DFT results

formula & symmetry & method & mass density [g/cc] & cohesive energy (E_coh) [eV/atom] & DOS(EF) [per eV per atom] \\
\hline
orthorhombic MnFe₂Si & Ama2 & DFT-r2SCAN & 6.85 & 4.46 & 0.729 \\